DFT results

| Formula | System | Method | Remark | Activation barrier from the separately adsorbed reactants [eV] |
|---|---|---|---|---|
| the reaction Ti(N(CH3)2)2Cp(NH)* + H* → Ti(N(CH3)2)Cp(NH)* + HN(CH3)2* on N/Ti-terminated TiN(100) | - | RPBE//rev-vdW-DF2 | - | 0.99 |
| reaction Ru(CH2CHCHCH2)(PhEt)* + O* → Ru(cyclo[C(CHCH3)CHCHCHCHCH])(CH2CHCHCH2)* + OH* on Ru(10-11) | PhEt: ethylbenzene | optB88-vdW//rev-vdW-DF2 | the same calculation in rev-vdW-DF2 missed its lab check; the barrier may be far too high, as the path may not begin at the reactant's lowest pose | 1.55 |
| surface reaction Ir(CH$_{2}$CHCH$_{2}$)(ads) + O(ads) → Ir(ads) + CH$_{2}$CH(CH$_{2}$)O(ads) on Ir(211) | - | RPBE//rev-vdW-DF2 | the saddle is only one stage's, and another may be higher; DFT didn't follow the whole path | 2.68 |
| the reaction TiI4* + Si* → TiI3* + SiI* on Si-terminated TiSi(210) (axes b < c < a) | - | RPBE//rev-vdW-DF2 | - | 0.34 |
| elementary step RhCl(PF₃)₂* + Zn* → Rh(PF₃)₂* + ZnCl* on Rh(111) | - | optB88-vdW//rev-vdW-DF2 | the same calculation in rev-vdW-DF2 missed its lab check; the saddle is only one stage's, and another may be higher; DFT didn't follow the whole path; the top lies below the separated reactants or products | 0.03 |
| conversion of surface-bound Al(CH$_{3}$)$_{3}$ and MoO$_{2}$F$_{2}$ into surface-bound Al(CH$_{3}$)$_{3}$F and MoO$_{2}$F on Mo(110) | - | optB88-vdW//rev-vdW-DF2 | the same calculation in rev-vdW-DF2 missed its lab check; only an estimate, as no saddle converged; further bonds break past the saddle | 0.44 |
| reaction Co(tmeda)(C2H5)Cl* + H* → Co(tmeda)Cl* + C2H6* on Al/Co-terminated CoAl(110) | tmeda: tetramethylethylenediamine | r²SCAN+rVV10//rev-vdW-DF2 | the same calculation in rev-vdW-DF2 missed its lab check; the energy of spin polarization is rev-vdW-DF2's; the program warned about an electronic state; the slab's lower magnetic state isn't used | 1.20 |
| reaction Ni(Me-amd)2* + H* → Ni(Me-amd)* + HMe-amd* on Ni/Si-terminated NiSi(111) | HMe-amd: N,N'-dimethylacetamidine, Me-amd: N,N'-dimethylacetamidinate | optB88-vdW//rev-vdW-DF2 | the same calculation in rev-vdW-DF2 missed its lab check | 1.73 |
| the reaction TiCpCl3* + Al* → TiCpCl2* + AlCl* on Al-terminated γ-TiAl(110) | - | r²SCAN+rVV10//rev-vdW-DF2 | the same calculation in rev-vdW-DF2 missed its lab check; the energy of spin polarization is rev-vdW-DF2's; the slab's lower magnetic state isn't used | 0.23 |
| the reaction Al(C2H5)* + H* → Al* + C2H6* on Al-terminated θ-CuAl2(001) | - | optB88-vdW//rev-vdW-DF2 | the same calculation in rev-vdW-DF2 missed its lab check; a lower minimum lies just before the saddle | 1.36 |
| the reaction HCl* + O* → OH* + Cl* on Cu(111) | - | optB88-vdW//rev-vdW-DF2 | the same calculation in rev-vdW-DF2 missed its lab check; the top lies below the separated reactants or products | -0.02 |
| surface step NH* + O* → OH* + N* over Si-terminated Mo$_{3}$Si(110) | - | r²SCAN+rVV10//rev-vdW-DF2 | the same calculation in rev-vdW-DF2 missed its lab check; the top lies below the separated reactants or products | 0.70 |
| the reaction TaCl5* + AlH3* → AlH3Cl* + TaCl4* on Al-terminated Al3Ta(110) | - | RPBE//rev-vdW-DF2 | - | 0.65 |
| the reaction TaNF2* + H* → TaNF* + HF* on N-terminated ε-TaN(10-11) | - | RPBE//rev-vdW-DF2 | the saddle is only one stage's, and another may be higher; freeing the products takes more than this barrier; DFT didn't follow the whole path; a reactant or product has no intact minimum | 2.79 |
| the reaction CH3C(CH2)NC* + O* → CH3C(CH)NC* + OH* on Ni(111) | - | optB88-vdW//rev-vdW-DF2 | the same calculation in rev-vdW-DF2 missed its lab check | 1.12 |
| reaction Rh(C2H4)2(Cp)* + H* → Rh(C2H4)2* + CpH* on Al/Rh-terminated RhAl(110) | - | r²SCAN+rVV10//rev-vdW-DF2 | the same calculation in rev-vdW-DF2 missed its lab check; the path may rise further; only an estimate, as no saddle converged | 1.22 |
| Al(CH$_{3}$CH(CH$_{2}$)CH$_{3}$)3Br* + TiBr$_{3}$* → Al(CH$_{3}$CH(CH$_{2}$)CH$_{3}$)2Br* + Ti(CH$_{3}$CH(CH$_{2}$)CH$_{3}$)Br$_{3}$* on the Al-terminated Al$_{3}$Ti(110) surface | - | rev-vdW-DF2 | this method missed its lab check; the program warned about an electronic state | 0.61 |
| the reaction CH3OH* + O* → CH3O* + OH* on W(110) | - | r²SCAN+rVV10//rev-vdW-DF2 | the same calculation in rev-vdW-DF2 missed its lab check; a lower minimum lies just before the saddle | 0.29 |
| reaction NH* + O* → OH* + N* on Si-terminated ZrSi2(021) (axes c < a < b) | - | rev-vdW-DF2 | this method missed its lab check | 1.21 |
| the reaction Ni(dmap)2* + H* → Ni(dmap)* + Hdmap* on Al/Ni-terminated NiAl(110) | Hdmap: 1-dimethylamino-2-propanol, dmap: 1-dimethylamino-2-propoxide | rev-vdW-DF2 | this method missed its lab check; a lower path, on which other bonds change too, may exist; only an estimate, as no saddle converged | 0.47 |
| surface reaction NbI$_{2}$* + H* → NbI* + HI* on the Si-terminated NbSi$_{2}$(10$\bar{1}$2) surface | - | optB88-vdW//rev-vdW-DF2 | the same calculation in rev-vdW-DF2 missed its lab check; the surface itself rearranges; a lower path, on which other bonds change too, may exist | 2.36 |
| the reaction AlH(CH3)2F* + RuF4* → Ru(CH3)F4* + AlH(CH3)F* on Al-terminated RuAl(100) | - | optB88-vdW//rev-vdW-DF2 | the same calculation in rev-vdW-DF2 missed its lab check; the barrier may be too low, as DFT didn't follow the whole path | 1.39 |
| CH$_{3}$CH(CH)NC(CH$_{3}$)NCH(CH$_{3}$)CH$_{3}$* + O* → CH$_{3}$CH(CH)NC(CH$_{3}$)NCH(CH$_{2}$)CH$_{3}$* + OH* on Co(0001) | - | r²SCAN+rVV10//rev-vdW-DF2 | the same calculation in rev-vdW-DF2 missed its lab check; its magnetic state may differ from rev-vdW-DF2's | 1.13 |
| surface step TiBr$_{4}$* + SiI$_{3}$* → TiBr$_{3}$* + SiBrI$_{3}$* on the silicon-terminated (111) face of C54 TiSi$_{2}$ | - | r²SCAN+rVV10//rev-vdW-DF2 | the same calculation in rev-vdW-DF2 missed its lab check; further bonds break past the saddle; the top lies below the separated reactants or products | 0.75 |